Crystal & Symmetry & System & Method & Result \\
\hline
AuBrTe$_{2}$ & Cmcm & - & optB86b-vdW & formation enthalpy -0.19 eV/atom \\
Co$_{3}$Hf & No. 221 & - & r2SCAN & formation enthalpy -0.08 eV/atom \\
MnLa$_{2}$K$_{2}$Te$_{5}$ & No. 8 & - & r2SCAN & mean atomic volume 37.2 A^3/atom \\
Tl3PaSe4 & I-43m & - & r²SCAN+rVV10 & mean atomic volume 30.6 A^3/atom \\
AgRb$_{2}$Cl$_{3}$ & No. 62 & - & HSEsol & calculated smallest direct gap 4.36 eV; density ρ 3.58 g/cm3; decomposition energy (negative if stable) -18 meV per atom \\
VMnLi$_{2}$O$_{4}$ & No. 10 & - & r²SCAN+U & formation enthalpy -2.29 eV/atom \\
PtAg$_{2}$Br$_{5}$ & No. 2 & - & HSE06 & calculated smallest direct gap 1.31 eV \\
Ta$_{2}$HfCaN$_{5}$ & No. 63 & no spin & PBE & mean atomic volume 12.1 A^3/atom \\
UN2 & Fm-3m & - & r2SCAN & modulus of rigidity (G) 102 GPa; elastic modulus (E) 272 GPa \\
Cu$_{13}$Ni$_{2}$Li$_{5}$ & No. 166 & - & r2SCAN & mean atomic volume 11.6 A^3/atom \\
TKP & No. 59 & - & PBE & mean atomic volume 17.6 A^3/atom \\
Ga$_{2}$MnLiO$_{5}$ & No. 12 & - & r²SCAN+U & largest site-resolved magnetic moment 3.37 μ_B; saturation magnetization 0.00 T; ferromagnetic stabilization energy relative to the lowest competing magnetic order -43 meV per magnetic atom \\